Computed values

Calculations on the etch step (*O)2SiF(OH) + HF(g) + HF(g) → (*O)SiF2(OH) + *OH + HF(g) (HF breaking the Si-O back bond, with a second HF as the proton's relay) on α-quartz SiO2(0001) with 9.7 geminal silanols per nm² (1.44 nm² cell) with r2SCAN+rVV10 (remark: the saddle may be that of another motion) yield a ΔZPE of activation from the adsorbed state of 0.00 eV and a zero-point correction to the apparent activation barrier, measured from the separated reactants of 0.17 eV. With r2SCAN+rVV10, we obtain for the etch step (*Si)3SiBr + HF(g) → (*Si)3SiF + HBr(g) (HF replacing Br) on bromine-terminated silicon (111) with one Si-Br bond per top-layer atom (1.15 nm² supercell) a ZPE correction to Ea (adsorbed state → TS) of -0.09 eV, a ZPE(TS) − ZPE(separated reactants) of -0.05 eV, a zero-point energy correction to the adsorption energy prior to reaction of 0.03 eV and a zero-point correction ΔE_ZPE to the energy of reaction from isolated reactants to isolated products of -0.05 eV. Calculations on the reaction H* + H* → H2(g) (recombinative desorption) at neighbouring atoms of two dimers in one row (Ge-H and Ge-H) on otherwise clean Si0.5Ge0.5(001)-2×1, strained to the lattice of Si (−2.0%) (2.36 nm² cell) with r2SCAN+rVV10 (remark: one random arrangement of the alloy) yield a zero-point energy correction to the activation energy of -0.11 eV.